{"compound": "(100)-oriented Rh2In2Sn surface", "space_group": "P4/mbm, No. 127", "system": "3.5 Å thin film", "method": "r2SCAN", "near-Fermi-level density of states (DOS, window half-width ≈ 0.2 eV) [states/eV per atom]": 0.728}
{"compound": "(010)-oriented Sr2CuGe2 surface", "space_group": "C2/m, No. 12", "system": "8.7 Å thin film", "method": "LDA", "near-Fermi-level density of states (DOS, window half-width ≈ 0.2 eV) [states/eV per atom]": 0.587}
{"compound": "Ti4CuGa5", "space_group": "P4/m", "system": "(110) surface, 8.8 Å film", "method": "r2SCAN+SOC", "near-Fermi-level density of states (DOS, window half-width ≈ 0.2 eV) [states/eV per atom]": 0.851}
{"compound": "(10-10)-oriented H-phase Ti2AlN surface", "system": "12.8 Å thin film", "method": "MS-PBEl", "near-Fermi-level density of states (DOS, window half-width ≈ 0.2 eV) [states/eV per atom]": 0.666}
{"compound": "LaScP2", "system": "slab cut parallel to the (11-20) plane, ~12 Å thick, indexed on the ordered crystal's axes", "method": "vdW-DF3-opt1", "near-Fermi-level density of states (DOS, window half-width ≈ 0.2 eV) [states/eV per atom]": 0.272}
{"compound": "Ru3NiAl6", "space_group": "Amm2", "system": "(010) surface, 8.6 Å film", "method": "LDA", "near-Fermi-level density of states (DOS, window half-width ≈ 0.2 eV) [states/eV per atom]": 0.497}
{"compound": "Y2Rh2Zn", "space_group": "C2/c, No. 15", "method": "HSE06", "near-Fermi-level density of states (DOS, window half-width ≈ 0.2 eV) [states/eV per atom]": 0.409}
{"compound": "La3AuGa2", "space_group": "P4/mmm", "system": "(110) surface, 10.6 Å film", "method": "rMS-RPBEl", "near-Fermi-level density of states (DOS, window half-width ≈ 0.2 eV) [states/eV per atom]": 0.876}
{"compound": "(001)-oriented SmScSi surface", "space_group": "I4/mmm, No. 139", "system": "7.8 Å thin film", "method": "r2SCAN", "near-Fermi-level density of states (DOS, window half-width ≈ 0.2 eV) [states/eV per atom]": 2.131, "spin polarization near EF [%]": 88.50, "maximum local spin moment [Bohr magnetons]": 5.417}
{"compound": "(110)-oriented Zr8C3N2 surface", "space_group": "C2/m, No. 12", "system": "11.1 Å thin film", "method": "r2SCAN", "near-Fermi-level density of states (DOS, window half-width ≈ 0.2 eV) [states/eV per atom]": 0.630}
{"compound": "Hf4O", "space_group": "Fdd2, No. 43", "method": "HSE06", "near-Fermi-level density of states (DOS, window half-width ≈ 0.2 eV) [states/eV per atom]": 0.344}
{"compound": "YScAgCu", "system": "slab cut parallel to the (110) plane, slab thickness of about 10 Å", "method": "r2SCAN", "near-Fermi-level density of states (DOS, window half-width ≈ 0.2 eV) [states/eV per atom]": 0.873}
{"compound": "Ni2CuIn2", "system": "slab cut parallel to the (11-20) plane, ~8 Å thick, indexed on the ordered crystal's axes", "method": "HISS", "near-Fermi-level density of states (DOS, window half-width ≈ 0.2 eV) [states/eV per atom]": 0.422}
{"compound": "Ca2Pd6Si", "space_group": "R-3m", "method": "HSE06", "near-Fermi-level density of states (DOS, window half-width ≈ 0.2 eV) [states/eV per atom]": 0.214}
{"compound": "V5Cu", "space_group": "Cmmm, No. 65", "method": "HSE06", "near-Fermi-level density of states (DOS, window half-width ≈ 0.2 eV) [states/eV per atom]": 0.796}
{"compound": "BaAu2", "space_group": "I4_1/amd, No. 141", "method": "r2SCAN", "near-Fermi-level density of states (DOS, window half-width ≈ 0.2 eV) [states/eV per atom]": 0.373}
{"compound": "IrPtGe4", "system": "slab cut parallel to the (110) plane, about 8 Å thick, with palladium in place of the outermost iridium", "method": "TM", "near-Fermi-level density of states (DOS, window half-width ≈ 0.2 eV) [states/eV per atom]": 0.394}
{"compound": "NiIn6Bi2", "space_group": "P-62m, No. 189", "method": "r2SCAN", "remark": "doubtful", "near-Fermi-level density of states (DOS, window half-width ≈ 0.2 eV) [states/eV per atom]": 0.398}
{"compound": "(110)-oriented Pt3Ag7 surface", "space_group": "Pmm2, No. 25", "system": "6.9 Å thin film", "method": "r2SCAN", "near-Fermi-level density of states (DOS, window half-width ≈ 0.2 eV) [states/eV per atom]": 0.557}
{"compound": "Ti3Mo3Ge2Si", "space_group": "P-62m, No. 189", "method": "HSE06", "near-Fermi-level density of states (DOS, window half-width ≈ 0.2 eV) [states/eV per atom]": 0.556}
{"compound": "Ag4Zn5", "system": "slab cut parallel to the (100) plane, t_film ≈ 8 Å, surface ∥ parent {110}_cubic", "method": "HSE06", "near-Fermi-level density of states (DOS, window half-width ≈ 0.2 eV) [states/eV per atom]": 0.286}
{"compound": "(001)-oriented AgCu3 surface", "space_group": "Imma, No. 74", "system": "7.4 Å thin film", "method": "r2SCAN", "remark": "doubtful", "near-Fermi-level density of states (DOS, window half-width ≈ 0.2 eV) [states/eV per atom]": 0.366}
{"compound": "(001)-oriented filled beta-Mn-type Mo3Pd2N surface", "system": "5.1 Å thin film", "method": "r2SCAN", "near-Fermi-level density of states (DOS, window half-width ≈ 0.2 eV) [states/eV per atom]": 0.973}
{"compound": "(11-20)-oriented IrNi2Sb6 surface", "space_group": "P-31m, No. 162", "system": "13.3 Å thin film", "method": "HISS", "near-Fermi-level density of states (DOS, window half-width ≈ 0.2 eV) [states/eV per atom]": 0.304}